Compound & Symmetry & Theory & Volume [Å³ per atom] \\
\hline
LiVO3 & C2/m & r2SCAN+rVV10 & 11.4 \\